Calculated properties

Q: What does GGA-PBEsol give for B2 PdAl (space group Pm-3m) (+1% biaxial strain in the (110) plane, other dimensions held)?
A: The DOS within ~0.2 eV of EF is 0.314 states/eV per atom, the mean Fermi velocity ⟨vF⟩ is 10.60 10⁵ m/s, the strain energy Es is 3.241 meV atom⁻¹ and the mean in-plane stress σ∥ (positive = tensile) is 3.571 GPa.

Task: estimate the r²SCAN result for HfZrTaNb2N5 (space group Imm2) (+2.4% shear strain between [001] and [100]).
Answer: mean nearest-neighbour (NN) spacing 2.193 Å, shortest N–neighbor distance in the first coordination shell 2.158 Å and longest N–neighbour distance in the first coordination sphere 2.361 Å

Q: What does PET-MAD-S 1.6+D3(BJ) (machine-learned potential) give for AlB7As8 (space group Imm2)?
A: The average volume per atom is 19.4 Å3/atom.

Q: What does GW (G0W0@PBE) give for MoSeTe (space group P-3m1) (remark: doubtful)?
A: The calculated minimum direct energy gap is 1.581 eV.

Task: estimate the PBE+D3(BJ) result for vanadium hafnium tantalum sulfide (VHfTaS6) (space group P3m1).
Answer: formation energy -1.22 eV per atom

Q: What does LDA (VWN) give for the Co-Ni compound Co2Ni5 (space group Immm)?
A: The DOS within ~0.2 eV of EF is 1.285 states/eV per atom, the spin polarisation in the vicinity of the Fermi level is -74.02 % and the maximum site-projected spin moment is 1.643 μ_B.

Q: What does optB88-vdW give for 1T-NiTe2 (space group P-3m1) (remark: without LO-TO splitting)?
A: The highest Γ-point phonon frequency is 235 cm-1.

Task: estimate the GGA-PBEsol result for BSb (space group P63mc) (remark: doubtful).
Answer: low-frequency dielectric constant 11.7